Relaxed structures from a DFT study of these cases:
- a (110) superlattice of rock-salt MgO and ZnO; 2 and 1 cation planes in turn, stress-free
- wurtzite ZnO; stress-free

They can include metastable forms, forms that only their symmetry keeps from distorting, and reference structures, such as a clean host or a free molecule. Many lattices were held, and may come from another functional. Learned potentials proposed many of the starting structures, and made any amorphous part.

A crystal, started in the rock salt structure (Mg2ZnO3), relaxed in PBEsol with the lattice free:
{"group": "Immm", "cell": {"a": 2.995, "b": 4.227, "c": 8.964}, "sites": [["Mg", "4i", 0, 0, 0.1655], ["O", "2b", 0, 0.5, 0.5], ["O", "4j", 0, 0.5, 0.1704], ["Zn", "2c", 0, 0, 0.5]]}

A crystal, started in the rock salt structure (Mg2ZnO3), relaxed in r2SCAN+rVV10 with the lattice free:
{"group": "Immm", "cell": {"a": 2.982, "b": 4.208, "c": 8.933}, "sites": [["Mg", "4i", 0, 0, 0.1658], ["O", "2b", 0, 0.5, 0.5], ["O", "4j", 0, 0.5, 0.171], ["Zn", "2c", 0, 0, 0.5]]}

A crystal, started in the rock salt structure (Mg2ZnO3), relaxed in LDA with the lattice free:
{"group": "Immm", "cell": {"a": 2.961, "b": 4.178, "c": 8.858}, "sites": [["Mg", "4i", 0, 0, 0.1656], ["O", "2b", 0, 0.5, 0.5], ["O", "4j", 0, 0.5, 0.1703], ["Zn", "2c", 0, 0, 0.5]]}
